First-principles data

With HSE06, we obtain for Sb substituting for Pd (4-fold site) in Pd2Si [P31m] (1 in 18) a substitutional energy of 4.08 eV. With PBEsol, we obtain for Fe5Rh intermetallic [C2/m] a bulk modulus B of 192 GPa. Calculations on the (11-20) surface of MgCd2STe2 [P3m1] (11.0 Å film) with WC (remark: doubtful: it includes the strain energy of another functional's geometry) yield a surface energy per unit area of 0.27 J/m². Calculations on magnesium-site lithium in SrCa3Mg intermetallic [Pm-3m] (1-in-6 replacement) with r2SCAN yield an electronic DOS in a window of about ±0.4 eV centered on the Fermi energy of 1.003 states/eV per atom. With PET-OMat-S (machine-learned potential), we obtain for the (100) surface of HfCo4As2 [P42/mnm] (10.4 Å film) a surface energy per unit area of 1.81 J/m². Calculations on a neutral native germanium interstitial in AcMoGeO6 [P312] (27-atom simulation cell, with respect to the elemental phases) with PBEsol (remark: doubtful) yield a ΔEf of 2.53 eV. With HSE06, we obtain for LiAg3Cd2Ge2Se6Te2 [P1] an avg. distance from Ag to its 4 NNs of 2.684 Å. Calculations on a neutral bismuth-on-arsenic antisite defect in Sc4AsSb2Bi [P2/m] (simulation box of 32 atoms) with r²SCAN+SOC yield an electronic DOS in a window of about ±0.4 eV centered on the Fermi energy of 0.185 states/eV per atom. With r2SCAN, we obtain for the (0 0 1) surface plane of Ir2Rh intermetallic [I41/amd] (22.9 Å thick film) an average nearest-neighbor distance of 2.671 Å, a separation of the film's two opposite outermost atomic planes of 20.92 Å and a separation of the closest pair of atoms of 2.617 Å. With SCAN, we obtain for silicon-site aluminum (site 4 of 9) in ordered Ge2.5Si4.5C [Pm] (1-in-18 replacement) (remark: doubtful: it includes the strain energy of another functional's geometry) a substitutional energy of 0.80 eV. With r2SCAN, we obtain for Ta2RuPt [I4/mmm] a unit cell dimension a of 4.068 Å, a lattice parameter c of 7.697 Å, a crystal density of 17.16 g/cc, an average nearest-neighbor distance of 2.800 Å and a separation of the closest pair of atoms of 2.800 Å. Calculations on a neutral aluminum-on-yttrium antisite defect in Y2Cu3Zn4Al intermetallic [P-4m2] (simulation box of 40 atoms) with r2SCAN yield an average nearest-neighbor outward relaxation at the defect site of -0.024 Å and a largest displacement of a host atom of 0.252 Å. Calculations on tin selenide (Sn3Se4) [R-3m] with HSE06 yield a calculated E_gap of 0.00 eV. Calculations on the (11-20) surface of KInH [R-3m] (5.1 Å film) with HSE06 yield a CBM depth below vacuum of 2.04 eV. Calculations on TaNb2MoAs4 [P1] with HSE06 yield a heat of formation of -0.68 eV/atom. Calculations on Rb2BaCd2SeS3 [Cm] with TPSSh yield a calculated E_gap of 2.39 eV. Calculations on a neutral niobium vacancy in NbPd6Cu intermetallic [P4/mmm] (simulation box of 32 atoms) with PBEsol yield an electronic DOS in a window of about ±0.4 eV centered on the Fermi energy of 0.946 states/eV per atom. With r2SCAN, we obtain for aluminum-site nickel (site 1 of 2) in D022 NbAl3 [I4/mmm] (1-in-27 replacement) a substitutional energy of 1.28 eV. With PET-MAD-S 1.6 (machine-learned potential), we obtain for Pt2GeBi [Pbcm] a bulk modulus B of 119 GPa. Calculations on the (111) surface of L12 TiAl3 [Pm-3m] (11.4 Å film) with BLYP yield an electronic DOS in a window of about ±0.2 eV centered on the Fermi energy of 0.380 states/eV per atom. With SCAN, we obtain for a nanosheet of InSbGeTe4 [R3m] (layer count 1) (remark: doubtful) a CBM depth below vacuum of 4.41 eV. Calculations on a sheet of Sn2PtS6 [C2/m] (1 layer) with HSE12 yield an ionization energy of 7.20 eV. Calculations on the (1 1 0) surface plane of TiMnRuSn intermetallic [F-43m] (6.5 Å thick film) with LDA (remark: doubtful: it includes the strain energy of another functional's geometry) yield a surface energy per unit area of 2.17 J/m². Calculations on calcium rhodium nickel germanide (Ca2RhNiGe2) [P-4m2] with HSE06 yield an electronic DOS in a window of about ±0.4 eV centered on the Fermi energy of 0.626 states/eV per atom.